Task: estimate the HSE06 hybrid DFT result for Cl substituting for S (site 6 of 6) in MgPb3Sn2S6 in P3m1 (1 in 18) (remark: doubtful: it includes the strain energy of another functional's geometry).
Answer: ΔE_sub -0.15 eV

Task: estimate the HSE06 hybrid DFT result for the (100) face of Ruddlesden-Popper strontium orthotitanate in I4/mmm (9.7 Å thick film).
Answer: calculated minimum direct band gap 3.719 eV

Task: estimate the r2SCAN meta-GGA result for trigonal C2Hf3N in P-3m1.
Answer: DOS within ~0.4 eV of E_F 0.144 states/eV per atom

Q: What does HSE06 hybrid DFT give for monoclinic Al5As5In2Sb2 in Cm?
A: The calculated largest energy gap near the Fermi level is 1.173 eV and the calculated HOMO-LUMO energy gap ΔE_HL is 1.173 eV.

Q: What does r2SCAN meta-GGA give for the (11-20) face of rhombohedral Al3Cu2Ni2 in R3m (5.4 Å thick film)?
A: The DOS within ~0.2 eV of E_F is 0.550 states/eV per atom.

Task: estimate the PET-MAD-S 1.6 (machine-learned potential) result for orthorhombic PbS2SeSn2 in Cmc2_1.
Answer: volume per atom 28.6 A^3/atom

Task: estimate the r2SCAN meta-GGA result for a neutral missing Ni atom (VNi) (next to 2 Co, 3 Ni and 6 Si) in orthorhombic Co3Ni3Si4 in Pmm2 (supercell size: 30 atoms, reference: pure elements).
Answer: defect formation energy 1.59 eV

Q: What does HSE06 hybrid DFT give for a neutral Ag-on-Pt antisite in Pt2AgSn4 in R-3m (28-atom cell)?
A: The DOS within ~0.4 eV of E_F is 0.314 states/eV per atom.

Task: estimate the HSE06 hybrid DFT result for the (100) surface of VRh2Ga in I4/mmm (5.9 Å film).
Answer: work function φ 4.29 eV

Q: What does EAM (force field) give for tetragonal Ni3PtTa8 in P422?
A: The volume per atom is 16.0 A^3/atom.

Q: What does r2SCAN meta-GGA give for Si at the Ge position (SiGe) in tetragonal AlCo2Ge in P4/mmm (1 out of 8)?
A: The unit-cell parameter a is 3.812 Å, the c-axis lattice parameter is 3.122 Å, the mean dopant–neighbour distance over the 12 closest atoms is 2.512 Å and the ΔV/V (per-atom volumes) is -0.738 %.

Q: What does r2SCAN meta-GGA give for Nb2VAu in P4/mmm?
A: The DOS within ~0.4 eV of E_F is 0.910 states/eV per atom.

Task: estimate the r2SCAN+SOC result for the (100) face of orthorhombic CSi2Sn in Fmm2 (9.2 Å thick film).
Answer: ionization energy 4.99 eV

Q: What does r2SCAN meta-GGA give for the (10-10) surface of Ru3Ir2Co in P-3m1 (4.6 Å film)?
A: The surface energy per unit area is 2.90 J m⁻².

Task: estimate the r2SCAN meta-GGA result for the (101) face of tetragonal BaGd2O5Pd in P4/mbm (8.7 Å thick film).
Answer: surface energy per unit area 1.30 J m⁻²

Q: What does optB88-vdW give for orthorhombic Au3Sc3SnZn2 in Amm2 (remark: doubtful: it includes the strain energy of another functional's geometry)?
A: The ΔE_f is -0.67 eV atom⁻¹.

Q: What does HSE06 hybrid DFT give for tetragonal Ag3Mg4 in I4/mmm?
A: The calculated band gap E_g is 0.00 eV.

Task: estimate the r2SCAN meta-GGA result for monoclinic CuS3Sb in C2/m.
Answer: ΔE_f -0.11 eV atom⁻¹

Task: estimate the WC result for the (001) surface of rock-salt YSe in Fm-3m (14.2 Å film).
Answer: DOS within ~0.2 eV of E_F 0.444 states/eV per atom

Q: What does vdW-DF-C09 give for a neutral I vacancy (next to 1 Ga, 3 In and 2 Na) in NaIn2GaI4 in P2/m (32-atom cell)?
A: The calculated largest energy gap near the Fermi level is 0.839 eV and the calculated HOMO-LUMO energy gap ΔE_HL is 0.165 eV.

Task: estimate the r2SCAN meta-GGA result for rhombohedral GaLa4Zn3 in R-3m.
Answer: volume per atom 26.5 A^3/atom

Q: What does DFT (PBEsol) give for the (101) face of tetragonal CoTi3Zn2 in P4/mmm (11.5 Å thick film)?
A: The magnetization M is 0.11 Bohr magnetons per atom.

Q: What does r2SCAN meta-GGA give for a neutral Ga-on-In antisite (GaIn) (site 2 of 4) in rhombohedral AsGa2In2P3 in R3m (48-atom supercell)?
A: The average displacement of first-nearest-neighbor atoms away from the defect site is -0.146 Å and the largest displacement of a host atom is 0.184 Å.

Task: estimate the DFT (PBEsol) result for tetragonal Cd2Pd9Ta in P4/mmm.
Answer: DOS within ~0.4 eV of E_F 0.714 states/eV per atom